CdO (P63/mmc, No. 194), (0001)-oriented surface, 11.8-Å-thick slab / DFT-r2SCAN / surface energy 0.64 J/m2; vs experiment: CdO (Fm-3m): mean surface energy 0.5 J/m² (rough surface enthalpy from heat of dissolution of powder, heat of solution calorimetry)
Re4CrSi3 (I4/mcm, No. 140) / DFT (LDA) (remark: doubtful: it includes the strain energy of another functional's geometry) / formation energy -0.19 eV/atom
Cd2Hg3S2Te3 (R3m, No. 160) / DFT-PBEsol / elastic constant C44 12.54 GPa / Poisson's ratio (Hill average) 0.360 / longitudinal speed of sound in a polycrystal 3.071 km/s / transverse speed of sound in a polycrystal 1.436 km/s / elastic Debye temperature 154.2 K
Sr2CaGa2Ge2 (Immm) / DFT-HSE06 (remark: doubtful: it includes the strain energy of another functional's geometry) / formation energy -0.60 eV/atom
AuSb4Te7 (P-3m1), Pb substituting for Sb (site 2 of 2), 1 in 12 / vdW-DF2 (remark: doubtful: the cells may differ in a second way, such as a distortion that only some of them made, so their differences needn't come from the stated change) / substitution energy -0.70 eV
VFe2Pd6 (Fmmm), (001) surface, 11.5 Å film / PBEsol+DMFT / largest lasting moment of a d shell in the paramagnet 2.846 μB / largest instantaneous moment of a d shell 2.970 μB
Ba2AgCu (P21/m, No. 11) / DFT-r2SCAN / volume 34.7 Å³/atom
CaMgCu (Pbcm), (100) surface, 17.1 Å film / DFT-HSE06 (remark: doubtful: it includes the strain energy of another functional's geometry) / surface energy 0.64 J/m2